Computed values

compound & symmetry & system & functional & remark & result & observed \\
\hline
O6SnSr2Ti & P4/mmm & - & PBEsol & doubtful & hole conductivity effective mass (directional harmonic mean) 1.071 mₑ & - \\
kiddcreekite (Cu6S8SnW) & - & - & r2SCAN & - & hole conductivity effective mass (directional harmonic mean) 0.505 mₑ & - \\
silver dicyanamide (AgC2N3) & Cmcm & -1% uniaxial strain along [001] & HSE06 & doubtful & hole conductivity effective mass (directional harmonic mean) 1.113 mₑ & - \\
BiBrCaSe2 & C2/m & -0.75% biaxial strain in the (001) plane & N12 & - & hole conductivity effective mass (directional harmonic mean) 1.847 mₑ & - \\
Br6IRb & P-1 & - & MGGAC & doubtful & hole conductivity effective mass (directional harmonic mean) 1.460 mₑ & - \\
LaLiTe2 & R-3m & - & r2SCAN & - & hole conductivity effective mass (directional harmonic mean) 0.694 mₑ; Voigt–Reuss–Hill shear modulus 16.00 GPa; modulus of elasticity (Hill average) 41.01 GPa; C11 60.92 GPa; C12 21.20 GPa & - \\
lanthanum zirconate pyrochlore & - & +2% biaxial strain in the (001) plane, other dimensions held & PBEsol & - & hole conductivity effective mass (directional harmonic mean) 0.808 mₑ; E_strain 13.22 meV/atom; direction-averaged in-plane stress σip (positive for tension) 7.218 GPa & - \\
3R-copper indium oxide & - & +2.25% shear strain between [0001] and [11-20] & PBEsol+D3 & doubtful: the gap is so narrow that the bands may be inverted & hole conductivity effective mass (directional harmonic mean) 3.261 mₑ & - \\
BaClS & C2/m & - & WC & doubtful & hole conductivity effective mass (directional harmonic mean) 2.337 mₑ & - \\
CdKO2Rb & I4mm & -1.5% biaxial strain in the (001) plane & mBEEF & - & hole conductivity effective mass (directional harmonic mean) 2.419 mₑ; E_strain 1.737 meV/atom; direction-averaged in-plane stress σip (positive for tension) -0.660 GPa & - \\
In2Al2STe3 & P3m1 & +2% biaxial strain in the (0001) plane & LDA & - & hole conductivity effective mass (directional harmonic mean) 0.255 mₑ & - \\
orthorhombic barium titanate & - & +1.8% shear strain between [001] and [010] & HISS+SOC & doubtful & hole conductivity effective mass (directional harmonic mean) 1.187 mₑ & - \\
AuCsSe2Zn & Cmme & - & r2SCAN & - & hole conductivity effective mass (directional harmonic mean) 0.717 mₑ & - \\
AsCaNSr2 & Imma & - & r2SCAN & - & hole conductivity effective mass (directional harmonic mean) 0.307 mₑ & - \\
MgO & Pm-3m & at 12 GPa & optB88-vdW & - & hole conductivity effective mass (directional harmonic mean) 1.286 mₑ & - \\
Li3TaO4 & Pmn21 & at 5 GPa & r2SCAN & - & hole conductivity effective mass (directional harmonic mean) 2.143 mₑ & - \\
BeMg3S2Se2 & R3m & - & HLE16 & - & hole conductivity effective mass (directional harmonic mean) 0.882 mₑ & - \\
Br2HfSe & R3m & - & vdW-DF2 & - & hole conductivity effective mass (directional harmonic mean) 2.036 mₑ & - \\
SrCaPb & Pnma & +3.6% shear strain between [010] and [001] & LDA & doubtful: the gap is so narrow that the bands may be inverted & hole conductivity effective mass (directional harmonic mean) 0.207 mₑ & - \\
C18H12N4 & P-1 & at 1.5 GPa & HSE06+D3(BJ) & doubtful & hole conductivity effective mass (directional harmonic mean) 0.583 mₑ & - \\
F6NO2P & C2/m & - & rev-vdW-DF2 & doubtful & hole conductivity effective mass (directional harmonic mean) 9.164 mₑ & - \\
Mg3Cd2HgSe6 & P3m1 & - & LDA & - & hole conductivity effective mass (directional harmonic mean) 0.298 mₑ & - \\
anatase (titanium dioxide) & - & +1.12% shear strain between [001] and [100] & GLLB-SC & - & hole conductivity effective mass (directional harmonic mean) 1.843 mₑ & unstrained TiO2 (anatase, I41/amd): hole mass = 0.8 m_e \\
C18H12F4 & P-1 & -2% uniaxial strain along [010] & non-SCC DFTB+LJ (tight binding) & doubtful & hole conductivity effective mass (directional harmonic mean) 3.962 mₑ & - \\
C6H6O7 & P212121 & at 2 GPa & TASK & - & hole conductivity effective mass (directional harmonic mean) 8.381 mₑ & - \\
Mo2Se3Te5W2 & P3m1 & -4.5% biaxial strain in the (0001) plane & rev-vdW-DF2 & doubtful: the gap is so narrow that the bands may be inverted & hole conductivity effective mass (directional harmonic mean) 0.484 mₑ & - \\
C3H6S & P21/c & at 1.5 GPa & mTASK & doubtful & hole conductivity effective mass (directional harmonic mean) 2.887 mₑ & - \\
Al6Si5 & R-3c & at 5 GPa & r2SCAN & - & hole conductivity effective mass (directional harmonic mean) 0.358 mₑ & - \\
Mg3S4Te2Zn3 & P3m1 & - & r2SCAN & - & hole conductivity effective mass (directional harmonic mean) 0.447 mₑ & - \\
Ge4SSe4Sn & R3m & - & r²SCAN+rVV10 & doubtful & hole conductivity effective mass (directional harmonic mean) 0.175 mₑ & - \\
anticotunnite lithium oxide & - & +1.5% uniaxial strain along [001], other dimensions held & mBJ & doubtful & hole conductivity effective mass (directional harmonic mean) 1.918 mₑ & - \\
C12H8AgN5O3 & C2 & at 6 GPa & r²SCAN+D3(BJ) & doubtful & hole conductivity effective mass (directional harmonic mean) 3.820 mₑ & - \\